Simulation summary

Task: estimate the PBEsol result for a V$_{\mathrm{Te}}^{0}$ center in SnCr$_{2}$Te$_{4}$ (I4$_{1}$/amd) (28-atom supercell).
Answer: net spin magnetization integrated over the cell 26.01 Bohr magnetons and largest local magnetic moment (spin contribution) 3.435 Bohr magnetons

Q: What does r2SCAN give for a (100)-oriented surface of Sc$_{2}$Ti$_{2}$Ge$_{2}$N (I4/mmm) (8.0 Å slab)?
A: The average nearest-neighbour interatomic distance is 2.287 angstrom, the film thickness measured between the outermost atomic centers is 6.203 angstrom and the shortest interatomic distance d$_{min}$ is 1.988 angstrom.

Task: estimate the r2SCAN result for Pb substituting for Mg in MgYAu2 (P63/mmc) (1 in 8).
Answer: ΔE$_{sub}$ 0.6 eV

Task: estimate the r2SCAN+SOC result for Cd substituting for Mg in MgRh4Zn2In (P4/mmm) (1 in 4).
Answer: mean density of states in a window of roughly ±0.4 eV centred on E$_{F}$ 0.496 states/eV per atom

Q: What does PBEsol give for MgLaNiAl (Cmc21)?
A: The lowest Γ-point phonon frequency excluding acoustic modes (imaginary reported as negative) is 87.09 cm-1.

Q: What does PBEsol give for a (11$\bar{2}$0) surface slab of BaMoF$_{6}$ (ca. 11 Å thick, in the ordered crystal's own setting, outermost F sites occupied by Br) (remark: doubtful)?
A: The magnetization M is 0.2 μ_B/atom.

Q: What does r2SCAN+rVV10 give for a (110)-oriented surface of HfPdAgIn (F$\bar{4}$3m) (9.3 Å slab)?
A: The surface formation energy is 1.7 J/m².

Q: What does r2SCAN give for the (100) surface of BaSrW2O8 (I-4m2) (11.8 Å film)?
A: The surface formation energy is 0.3 J/m².

Q: What does WC give for SnSi7C8 (Fmm2) (remark: doubtful: it includes the strain energy of another functional's geometry)?
A: The enthalpy of formation is -0.1 eV/atom.

Q: What does rev-vdW-DF2 give for CrTi2Ge2 (P4/mbm)?
A: The mean density of states in a window of roughly ±0.4 eV centred on E$_{F}$ is 0.605 states/eV per atom.

Q: What does evGW0@PBEsol give for PbTi$_{3}$O$_{7}$ (P2$_{1}$/m)?
A: The calculated bandgap energy is 4.4 eV.

Task: estimate the LDA result for the (110) surface of Ti3MoCu2 (P4/mmm) (4.4 Å film).
Answer: E$_{vac}$ − E$_{F}$ 4.5 eV

Task: estimate the OFR2 result for an Au$_{\mathrm{Si}}$ center in NiSi (Pmmn) (1 out of 16) (remark: doubtful: it includes the strain energy of another functional's geometry).
Answer: ΔE$_{sub}$ 1.2 eV

Q: What does r2SCAN+rVV10 give for Mg$_{4}$ZnSTeSe$_{3}$ (P1)?
A: The enthalpy of formation is -1.3 eV/atom.

Task: estimate the HSE06 result for Zn2OSe (I-42d).
Answer: length of lattice vector a 5.141 angstrom, unit-cell edge length c 10.12 angstrom, ρ 5.607 g/cm3, average nearest-neighbour interatomic distance 2.128 angstrom and shortest interatomic distance d$_{min}$ 2.020 angstrom

Task: estimate the GW (G0W0@PBEsol) result for an isolated sheet of CaSn$_{2}$S$_{5}$ (Pmmn) (1 monolayer).
Answer: calculated direct gap E$_{g}$,dir 3.181 eV